Boltzmann equation in r2SCAN gives ZnGa4ON4 [Imm2] (temperature: 300) a κ_l,avg at T = 300 K (r²SCAN) of 37.2 W/(m K), a κ_lat along the lowest-conductivity axis (T = 300 K, BTE, r²SCAN) of 21.65 W/(m K), a highest-to-lowest directional ratio of lattice thermal conductivity κ_l at 300 K obtained by solving the BTE with r2SCAN force constants of 2.15, a mean relative phonon linewidth at 300 K (BTE, r2SCAN) of 0.67 % and an off-diagonal share of the lattice thermal conductivity at 300 K from r2SCAN Boltzmann transport of 0.41 %.
r²SCAN gives AlP (aluminum phosphide) [P42/mnm, No. 136] a bulk modulus of 82 GPa. Measurements on AlP (F-43m) find a bulk modulus of 95 GPa.
r²SCAN gives Ga3ScN4 [Cm, No. 8] a computed bandgap of 2.55 eV.
G₀W₀@r2SCAN predicts that KMg2Bi2 [I4/mmm] has a hot-electron lifetime at 2 eV (G0W0) of 10.4 fs, an electron IMFP at 2 eV (G0W0) of 6.2 nm, an electron IMFP at 5 eV (G0W0) of 1.8 nm, a G0W0 hole lifetime at 2 eV of 1.8 fs and an inelastic mean free path (IMFP) of 2 eV holes from G₀W₀ of 0.8 nm.
r²SCAN predicts that Lu2Hf2O7 (lutetium hafnate) [C2/m, No. 12] has a volumetric mass density of 7.92 g cm⁻³, an energy relative to competing phases of 129 meV per atom and a cohesion energy of 7.47 eV atom⁻¹. Experiment gives Lu2Hf2O7 (defect-fluorite, Fm-3m) a density of 9.95 g/cm³.
r²SCAN predicts that Zn2Nb [P63/mmc, No. 194] has a formation energy of -0.23 eV atom⁻¹.
r²SCAN predicts that AlAcLi2S4 [P3121, No. 152] has a 1/α at 30.4 nm (TDDFT) of 191.3 nm, a 1/α at 58.4 nm (TDDFT) of 13.2 nm, a reflectance at a wavelength of 30.4 nm from time-dependent density functional theory of 0.25 % and a reflectance at a wavelength of 58.4 nm from time-dependent density functional theory of 7.2 %.
phonons alone in PBEsol, at 300 K predicts that CsTi4Ge4Te4 [Cmmm] has an electron mean free path λ (300 K) of 11.4 nm.
anisotropic Eliashberg theory in r2SCAN predicts that Be3Ni [Immm, No. 71] (spin-orbit: if heavy) has an anisotropic Eliashberg Tc with the r2SCAN functional (incl. SOC correction, if any) of 0.2 K.
r²SCAN gives HfNbC2 [R-3m] a 1/α at 30.4 nm (TDDFT) of 6.7 nm, a 1/α at 58.4 nm (TDDFT) of 6.7 nm, a reflectance at a wavelength of 30.4 nm from time-dependent density functional theory of 3.21 % and a reflectance at a wavelength of 58.4 nm from time-dependent density functional theory of 32.2 %.
anisotropic Eliashberg theory in r2SCAN predicts that Al2B3 [R-3m] has an anisotropic Eliashberg Tc with the r2SCAN functional (incl. SOC correction, if any) of 3.0 K.
Boltzmann equation in PET-MAD, on a structure that the potential relaxed and DFT didn't predicts that HgYBaLi5Sb4 [P3m1, No. 156] (temperature: 300) has a proportion of lattice thermal conductivity due to interband phonon tunnelling at 300 K (Boltzmann transport, machine-learned interatomic potential) of 18.18 %, a relative contribution of four-phonon processes to the scattering of heat-carrying modes at 300 K, from the Boltzmann transport equation with a machine-learned potential of 13.0 %, a thermal-conductivity-weighted median phonon mean free path at 300 K from the BTE with a machine-learning interatomic potential of 16.5 nm, a BTE-calculated a-axis lattice thermal conductivity κ_L at T = 300 K using a machine learning potential (MLP) of 1.00 W/(m K), a κ_L along b at 300 K (BTE, MLIP) of 1.00 W/(m K) and a lattice thermal conductivity along the c axis at 300 K (BTE, MLIP) of 0.57 W/(m K).
r²SCAN predicts that MoZrC2 [P63/mmc, No. 194] has a volume per atom of 11.4 Å³ per atom.
r2SCAN+rVV10, from the Fermi surface gives Sn5Te4I [I4/m, No. 87] a ⟨ħω_p⟩ of 3.39 eV.
isotropic Eliashberg theory in r2SCAN predicts that SnNb2ZrH6 [I4/mmm, No. 139] has a r2SCAN superconducting transition temperature from isotropic Eliashberg theory of 4.5 K.
perturbation theory (r2SCAN) gives AsTe2 [P21/c, No. 14] (temperature: 900, bands: hse06, carriers: electrons, doping: 19) an electronic relative permittivity ε_el provided to AMSET of 17.2.